Computed values

When Co (R-3m) is calculated with PBEsol, the mass per unit volume is 9.413 g/cm³, the mean distance to the closest neighbouring atom is 2.439 Å, the lattice parameter a is 2.456 Å, the c-axis lattice parameter is 17.90 Å and the mean distance between the cobalt site and the 12 closest atoms is 2.450 Å. Measurements on Co (α) find a density of 8.9 g/cm³ (293 K).
We ran PBEsol on Sn2ZnBi2 (I4/mmm) and found that its density of states N(E) averaged over approximately EF ± 0.2 eV is 0.505 states/eV per atom.
When Ga7AlTe8 (P3m1) (fixed Ga7AlSe8 cell) is calculated with HSE06+D3(BJ), the theoretical bandgap energy is 0.3 eV.
We ran rev-vdW-DF2 on Sn2CdBr6 (P-31m) and found that its volume per atom is 33 A^3/atom.
We ran CAM-B3LYP on CdIn2S4 (R3m) (on the lattice of ZnIn2S4) and found that its theoretical smallest direct gap is 3.396 eV. Experiment gives unstrained CdIn2S4 (Fd-3m) a smallest direct gap of 2.5 eV (300 K, reflectivity).
When CrHfCN (Imma) is calculated with PBEsol (remark: doubtful: it relaxed to a cell whose proportions differ from the given one's by over 8%), the theoretical bandgap energy is 0.0 eV.
When tetragonal CaTiO3 (I4/mcm) (uniaxially strained by +1.5% along [110]) is calculated with r2SCAN+D3(BJ), the ΔE vs. the undeformed cell is 2.267 meV atom⁻¹ and the uniaxial normal stress (compression negative) is 4.310 GPa.
When ReMo2Se4Te2 (P3m1) is calculated with rev-vdW-DF2, the mass per unit volume is 7.659 g/cm³, the mean distance to the closest neighbouring atom is 2.600 Å, the lattice parameter a is 3.413 Å, the c-axis lattice parameter is 20.40 Å and the mean distance between the rhenium site and the 6 closest atoms is 2.526 Å.
We ran HSE06 on α-SrSiO3 (C2/c) (uniaxially strained by +2.4% along [010]) and found that its theoretical bandgap energy is 6.3 eV.
When Cr3Se4 (R-3) is calculated with r²SCAN, the volume per atom is 19 A^3/atom.
We ran vdW-DF on Hf3CrAl2C2 (P3m1) (on the lattice of Ti3CrAl2C2) and found that its density of states N(E) averaged over approximately EF ± 0.2 eV is 0.394 states/eV per atom.
We ran PBEsol on Ni2Al3 (I4/mmm) and found that its volume per atom is 12 A^3/atom.
We ran SevenNet-l3i5 (machine-learned potential) on CoNi5Te8 (F-43m) and found that its bulk modulus is 90 GPa.
We ran r²SCAN on CdMg3Se4 (Pmm2) and found that its strong-absorption edge at α = 10 × 10⁴ cm⁻¹ is 3.654 eV, its reflectance at 589 nm is 16.30 %, its real part of the complex refractive index at 589 nm is 2.354, its extinction coefficient κ (λ = 589 nm) is 0.000, its real part of the complex refractive index at 193 nm is 1.952 and its extinction coefficient κ (λ = 193 nm) is 1.670.
We ran PBEsol on TiW (I4_1/amd) and found that its density of states N(E) averaged over approximately EF ± 0.4 eV is 1.405 states/eV per atom.
When LuAlB2O6 (R-3) (under biaxial strain of +0.8% in the (0001) plane) is calculated with PBEsol, the volume per atom is 10 A^3/atom.
When SrLa2TaO6 (R-3) is calculated with SevenNet-l3i5 (machine-learned potential), the volume per atom is 16 A^3/atom.
When WTi2Si2C5 (R3m) (at 2.5 GPa) is calculated with PET-OMAD-S (machine-learned potential), the volume per atom is 12 A^3/atom.
We ran SevenNet-l3i5 (machine-learned potential) on MnFeSi (Cm) and found that its E_form is -0.4 eV per atom.
We ran HSE06 on SrReF6 (R-3m) and found that its highest spin magnetic moment among all atomic sites is 1.793 μB.
We ran PET-OMat-S (machine-learned potential) on Nb6Ti7 (R-3m) and found that its bulk modulus is 128 GPa.
When AgInSeTe (R3m) (under biaxial strain of +1.2% in the (0001) plane) is calculated with PBEsol (remark: doubtful), the mean magnitude of the group velocity on the Fermi surface is 3.418 10⁵ m/s.
When Ta2Ge (I4/mmm) (fixed Ta2Sn cell) is calculated with HSE06, the ΘD (elastic) is 296.1 K.
When Mg2Cd3S3Se2 (Imm2) (+0.5% uniaxial strain along [001]) is calculated with TASK, the theoretical bandgap energy is 2.9 eV.